Simulation summary

At the r²SCAN+D4 level, Y2NBrF (space group P-3m1) shows an average volume per atom of 18.0 Å^3/atom.

According to r²SCAN+rVV10, MgGaTeIBr (space group R3m) has an average volume per atom of 30.5 Å^3/atom.

According to r²SCAN+U, Zr2TiO3 (space group P-6) has an average volume per atom of 12.1 Å^3/atom.

At the r²SCAN+U level, K6Cu5O6 (space group Cmmm) shows an average volume per atom of 19.5 Å^3/atom.

At the r²SCAN level, Co2Cu (space group Immm) shows an average volume per atom of 11.0 Å^3/atom.

At the r²SCAN+rVV10 level, Si2Te3 (silicon telluride) (space group P-31m) shows an average volume per atom of 33.0 Å^3/atom.

At the r²SCAN level, Mg2HgTe3 (space group I-4m2) shows an average volume per atom of 34.4 Å^3/atom.

According to r²SCAN+U, RhVO4 (rhodium vanadate) (space group I41md) has an average volume per atom of 10.1 Å^3/atom.

According to r²SCAN+U, CaMn4O5 (space group C2/m) has an average volume per atom of 11.5 Å^3/atom.

According to vdW-DF-cx, Hg4Zn (space group I4/mmm) has an average volume per atom of 22.0 Å^3/atom.

At the GGA-PBEsol level, Na2Au2Zn (space group I4/mmm) shows an average volume per atom of 24.2 Å^3/atom.

At the r²SCAN level, LaPr6Pd (space group P-6m2) shows an average volume per atom of 35.2 Å^3/atom.

According to r²SCAN+rVV10, GaGeAsSe (space group R3m) has an average volume per atom of 24.4 Å^3/atom.

According to PBE0, KrF2 (krypton difluoride) (space group I4/mmm) has an average volume per atom of 22.0 Å^3/atom.

At the r²SCAN level, CdGa2SnN4 (space group Pmn21) shows an average volume per atom of 13.3 Å^3/atom.

According to r²SCAN+rVV10, In2C3Te3 (space group P-3m1) has an average volume per atom of 24.9 Å^3/atom.